| compound | space group | method | result |
|---|---|---|---|
| orthorhombic Ca6Au5Bi | Cmmm, No. 65 | DFT-r2SCAN | interband ε2 (0.5 eV) 53; interband ε2 (0.75 eV) 34; interband ε2 (1 eV) 22; interband ε2 (1.25 eV) 27; interband ε2 (1.5 eV) 24; interband ε2 (2 eV) 11 |
| tetragonal La2Pd4AuAl3 | P-4m2, No. 115 | DFT-r2SCAN | interband ε2 (3 eV) 7.8; interband ε2 (5 eV) 6.2 |